β-trisilicon tetranitride, Bi_{Si} defect, total spin moment of 0 μB in the +1 charge state and 1 μB in the 0 charge state | HISS (remark: one charge is never the lowest (negative U)) | offset ΔQ of the potential energy curve minima for charge states +1 and 0: 1.34 amu^½ Å | largest atomic displacement between the +1 and 0 charge states: 0.14 Å
amorphous InGaZnO4 quenched at 3 K/ps, O atom (bonded to 1 In, 1 Ga and 1 Zn; 2.89 Å from the defect) at an O vacancy (charge +2; the missing O was bonded to 1 In, 1 Ga and 2 Zn; nearest metals Zn at 2.2 Å, In at 2.5 Å, Ga at 2.7 Å, Zn at 3.0 Å and In at 3.5 Å) | DFT (r2SCAN) (remark: not checked against measurements; a learned potential made the glass; includes a lasting rearrangement of the glass; without the cell's charged background, about 0.2 eV higher per unit of positive charge; with the core hole its sign may differ) | O 1s XPS binding energy shift (initial-state approximation) referenced to the mean of all O sites in the defect-free film: -0.18 eV | initial-state O 1s core-level binding energy shift relative to the same atom in the defect-free structure: 0.11 eV
clean Cu(111), reaction HfCp(NMe2)3 → C11H22HfN3* + H* (by C-H scission; HfCp(NMe2)3 = (cyclopentadienyl)tris(dimethylamido)hafnium) at a full inhibitor layer of methanesulfonic acid (bound by MeSO3H → CH3SO3* + ½ H2; 5.4 per nm²), surface cell area 1.48 nm², p = 10 Pa | transition-state theory on optB88-vdW//r²SCAN+rVV10 (remark: not checked against measurements; a spectator ligand has slipped on or left its metal; an unconfirmed saddle; the inhibitors move aside, over an unknown barrier; the reference layer relaxed to a lower form; with estimated vibrations) | Arrhenius activation energy Ea with the adsorbed state as initial state, T = 250 °C: 1.69 eV | log10 k_fwd (k_fwd in s⁻¹, adsorbed reactant) at 250 °C: -3.6 | lg(k_rev/s⁻¹), T = 250 °C: 1.8 | lg of the reactive collision probability at the surface at 250 °C: -14.8
ZrSi2 [Cmcm], Cl on Si's site, the 4c Si site whose nearest neighbor is Si at 2.39 Å | DFT (r2SCAN) | relaxation volume in a 216-site supercell: 6.8 Å^3 | separation between the defect atom and its nearest Zr neighbour: 2.63 Å | Cl defect-atom offset from the site center, Δr: 0.48 Å | Bader charge on the Cl point-defect atom: -0.87 e
the aqueous cleavage of the Si-O bond of Si(OSiH3)2F-OSiH3 (a cluster model of SiO2) by water (helped by H2SO4), 3 further explicit waters, etchant at 1 mol/L, its parts already together, associative path | PBE0-D3(BJ)/SMD//B3LYP-D4 (remark: this method missed its lab check) | overall free-energy barrier ΔG‡ (25 °C, largest climb from the reactants or any earlier minimum): 74.4 kJ/mol | log10 of the per-bond transition state theory rate in s⁻¹ at 25 °C with 1 M preformed etchant complex: -0.2
the gas-phase reaction SiCl(CH3)3 → SiCl(CH3)2 + CH3 | a collision-limit estimate on CCSD(T)//PBE0-D3(BJ) with Lindemann falloff (remark: not checked against measurements) | log10 of the upper-bound first-order rate constant (s⁻¹) at 300 °C under 100 Pa of N2: -16.2
gas-phase dissociative ionization e⁻ + ZnMe(NHMe) → Zn(NHMe)⁺ + CH3 + 2 e⁻ | ωB97M-V//ωB97X-D3(BJ) (remark: not checked against measurements; a ground state's spin is unsure) | thermodynamic threshold (T = 0 K): 11.01 eV
Co(0001) precovered with one monolayer of H in threefold fcc hollows, (dimethylamino)trimethylsilane adsorbed, surface cell area 0.84 nm² | r²SCAN+rVV10 | shortest H–Co distance between the molecule and the surface (H in the molecule, Co in the surface): 2.96 Å | Bader charge of the adsorbate: 0.02 e
gas-phase dissociation VCl3(NMe2) → VCl2(NMe2) + Cl | B2GP-PLYP-D3(BJ)//ωB97X-D3(BJ) (remark: not checked against measurements; spin-contaminated) | dissociation energy at 0 K: 2.89 eV
Ni/Si-terminated NiSi(010) with one Ni atom 3.3 Å below the surface replaced by Zn, c > a > b cell setting | rev-vdW-DF2 (remark: this method missed its lab check on pure metals) | incorporation energy of Zn in place of Ni with respect to crystalline Zn and ferromagnetic crystalline Ni: 2.01 eV | segregation energy ΔE_seg referenced to a like site 5.0 Å beneath the surface (negative values favour this site): -0.06 eV
isolated neutral Be–Ar atom pair, most stable electronic state found, plus sign indicates excess positive charge on the Ar side | scalar-relativistic r²SCAN | μ at 2.2 Å separation: 3.20 D | μ at 2.4 Å separation: 2.33 D | μ at 2.6 Å separation: 1.64 D | μ at 2.8 Å separation: 1.12 D | μ at 3 Å separation: 0.75 D | μ at 3.25 Å separation: 0.44 D
hafnium zirconate [No. 65], W_{i} defect | r²SCAN with HSE06 band edges (remark: a lower state may be missing; the carriers may be the host's own; a charge may not be stable; a further charge may be stable) | lowest charge state that is stable: -4 e
gas-phase dissociation Hf(NH2)(NMe2)⁻ → Hf(NH2) + NMe2⁻ | ωB97M-V//ωB97X-D3(BJ) (remark: not checked against measurements; more diffuse functions might bind the anion more) | dissociation energy D_0: 3.42 eV
the gas-phase dissociative ionization e⁻ + ScCl2(SH) → ScCl(SH)⁺ + Cl + 2 e⁻ | ωB97M-V//ωB97X-D3(BJ) (remark: not checked against measurements) | thermodynamic threshold (T = 0 K): 12.07 eV
initially clean TiN(100) with 8.4 F atoms added per nm², recoil ejection of F from the surface, primary knock-on atom F in the topmost position, 1 F–Ti bond to the slab, directed along the normal toward vacuum, 0.71 nm² cell, 0 K | r²SCAN molecular dynamics (remark: not checked against measurements) | estimated outward kinetic energy of the ejected F atom after a recoil of 6.553 eV: 0.29 eV | estimated outward kinetic energy of the ejected F atom after a recoil of 8.389 eV: 2.23 eV
gaseous GaMe2(OAc), name: (acetato)dimethylgallium | ωB97X-D3(BJ) | distance between the central Ga atom and a coordinating C atom: 1.954 Å | distance between the central Ga atom and a coordinating O atom: 2.037 Å | ∠C–Ga–C: 133 degrees | θ(C–Ga–O): 110 degrees | ∠O–Ga–O: 65 degrees
Si-C bond breaking by HF in the water-solvated SiF3-CH3 cluster model of a low-permittivity organosilicate, associative pathway, 6 additional explicit waters, etchant concentration 1 mol/L | ωB97M-V/SMD//B3LYP-D4 (remark: this method missed its lab check) | electronic energy of the reactant complex relative to the isolated reactants: -21.1 kJ/mol | Eel(TS1) − Eel(separated reactants) for Si–F bond formation with H transfer: -17.1 kJ/mol | ΔE_elec of the first intermediate (adduct) vs. separated reactants: -52.1 kJ/mol | Eel(TS2, Si–O forming) − Eel(separated reactants): -6.8 kJ/mol | electronic energy of the second reaction intermediate (adduct) measured from the reactants at infinite separation: -32.9 kJ/mol | third-transition-state electronic energy ΔE measured from the isolated reactants (Si–C bond scission accompanied by H transfer): 74.9 kJ/mol
gaseous PCl2(OSiMe3), name: dichloro(trimethylsiloxy)phosphine | PBE0-D3(BJ)//ωB97X-D3(BJ) (remark: not checked against measurements) | IE_v: 9.58 eV | IP_ad: 8.64 eV | adiabatic electron affinity (AEA): 0.97 eV | vertical detachment energy (VDE) of the anion: 3.16 eV
the gas-phase ion-pair formation e⁻ + OiPr → MeCHO⁺ + CH3⁻ + e⁻, parent molecule: isopropoxyl radical | PBE0-D3(BJ)//ωB97X-D3(BJ) (remark: not checked against measurements) | thermodynamic threshold (T = 0 K): 10.44 eV
amorphous Al2O3 network, reaction Al-O + H2O → Al-OH + H-O of one molecule with one Al-O bond, one representative bond, d(Al–O) = 1.95 Å, forming ∠Al–O–Al = 98° and 121°, attacked Al bound to 5 O, leaving O to 3 Al | r²SCAN+rVV10 (remark: a learned potential made the glass; other bonds change too; includes a lasting rearrangement of the glass) | ΔE_ZPE (free gas + empty glass → pre-reactive complex): 0.15 eV | reaction-energy zero-point correction ΔZPE (free gas and pristine glass as reference): 0.16 eV
Ge [Fd-3m], 30° Shockley partial, Burgers vector 1/6⟨112⟩, line along ⟨110⟩, glide plane (111), core structure: glide set, with its core atoms paired along the line, dipole array with cores 19 Å apart | HSE06 on r²SCAN geometries (remark: not checked against measurements) | E_core + Eel + ESF per unit length of dislocation: 0.382 eV/Å
AlIr [No. 221], slip on (110) with slip vector [001] | DFT (r2SCAN) (remark: not checked against measurements; the true top may lie between two points) | γus (normal and lateral relaxation): 854 mJ/m² | normalized displacement at the GSFE curve maximum, with sideways relaxation also allowed: 0.27
adsorbate-free MgO(100), reaction Mg* + 2 CH3COOH(g) → Mg vacancy holding 2 H + Mg(CH3COO)2(g) at a top Mg atom (originally bonded to 5 O), 1.41 nm² supercell | HSE06-D3(BJ)//r²SCAN+rVV10 (remark: r2SCAN+rVV10 missed its lab check on which materials etch) | overall ΔE per removed atom: 0.86 eV
Ta(HF)NF4_ad on N-term. ε-TaN(10-11) | RPBE//rev-vdW-DF2 (remark: the same calculation in rev-vdW-DF2 missed its lab check; some starts fell apart, so it may be short-lived) | E_form using solid Ta and HF, NH3 and H2 gases as references: -6.62 eV
free-standing slab model of the anatase (I41/amd) TiO2 (112) surface containing 6 cation layers, uncovered surfaces | r²SCAN+rVV10 (remark: not checked against measurements) | specific surface energy (mean of both faces): 1.2 J/m2 | abs. face-to-face vacuum-level offset: 0.01 eV
ScAl7N8 [Cm], Ta on Al's site, an ordered alloy, on the 2a site with 4 N neighbours at a mean 1.91 Å, in the growth that favours it most, with chemical potentials relative to the elements of -0.43 eV for Ta and -0.35 eV for Al | r²SCAN with HSE06 band edges (remark: the host itself is unstable; the chemical potentials are unsure; not checked against measurements) | defect formation energy ΔHD,q (q = +2, EF = EV): -3.53 eV | defect formation energy ΔHD,q (q = +1, EF = EV): -0.17 eV | defect formation energy ΔHD,q (q = 0, EF = EV): 3.77 eV | defect formation energy ΔHD,q (q = -1, EF = EV): 8.47 eV | defect formation energy ΔHD,q (q = -2, EF = EV): 13.81 eV | energy of defect formation with the Fermi level at the gap centre: 1.81 eV
amorphous oxide with a metal composition of In:Ga:Zn = 2:2:1, O atom (bonded to 2 In and 1 Ga at 1.83 to 2.22 Å), quenched, defect-free, sample ID 3 | LAK on r²SCAN geometries (remark: such values missed their lab check; a learned potential made the glass) | NQCC C_Q for ¹⁷O: 3.61 MHz
scission of surface-bound HCOOH into surface-bound HCO and OH on Mo(110) predosed with Cl to 5.3 atoms/nm², supercell area of 1.12 nm² | optB88-vdW//rev-vdW-DF2 (remark: the same calculation in rev-vdW-DF2 missed its lab check on clean surfaces' barriers; the layer rearranges into a higher form than its reference, and a lower one may exist) | forward activation barrier from the adsorbed reactant: 0.27 eV | activation energy of the reverse reaction from the separately adsorbed products: 1.66 eV | transition-state destabilisation relative to the clean surface, both energies referenced to the gas (positive = less stable): 0.71 eV
gas-phase reaction Ti(OMe)3(OEt) → TiH(OMe)3 + MeCHO | transition-state theory on ωB97M-V//PBE0-D3(BJ) (remark: not checked against measurements; the saddle lies below the separated products) | log10 of the HPL rate constant k∞ in s⁻¹ at 200 °C: -9.4 | log10 of the HPL rate constant k∞ in s⁻¹ at 300 °C: -5.4 | log10 of the HPL rate constant k∞ in s⁻¹ at 400 °C: -2.5
silicon dangling bond back-bonded to three silicon atoms near the interface of Si2N2O with Si(001), 1.0 Å into the Si from interface 2, total charge 0, reaction: Si• + H2 → Si-H + H | r²SCAN + harmonic transition-state theory (remark: one path at one site in one model; the released atom ends up bonded, not free; an end point may not be fully relaxed; the path dips below its end; only H's modes are counted; no tunnelling; the same calculation in HSE06 missed its lab check) | kinetic isotope effect on the reverse rate constant, kH/kD, at 125 °C: 2.6 | kinetic isotope effect on the reverse rate constant, kH/kD, at 400 °C: 1.8
the reaction CHNH2* → CNH2* + H* on Al-terminated Al3Ta(110) | RPBE//rev-vdW-DF2 (remark: not checked against measurements) | reaction energy E_rxn, non-interacting separate adsorbates: 0.82 eV
a regular Zn-O bond near the interface of amorphous SiO2 on amorphous InGaZnO4, 0.6 Å into the amorphous SiO2 from interface 1, total charge 0, reaction: Zn-O + H2 → Zn-H + H-O | r²SCAN+rVV10 + transition-state theory with a kT/h prefactor (remark: one path at one site in one model; not checked against measurements) | log10 kf (kf in s⁻¹, ZPE-corrected) at 125 °C: -18.9 | log10 kf (kf in s⁻¹, ZPE-corrected) at 400 °C: -5.7 | zero-point-corrected log10 of the reverse reaction rate in s⁻¹ at 125 °C: 9.9 | zero-point-corrected log10 of the reverse reaction rate in s⁻¹ at 400 °C: 11.4